| Crystal | Symmetry | System | Functional | DOS within ~0.2 eV of E_F [states/eV per atom] | Strain energy per atom [meV per atom] | Direction-averaged in-plane stress σ_ip (positive for tension) [GPa] |
|---|---|---|---|---|---|---|
| orthorhombic WAlO4 | Cmmm, orthorhombic | (001)-plane biaxial strain: +0.75% | r2SCAN | 0.164 | 1.858 | 3.927 |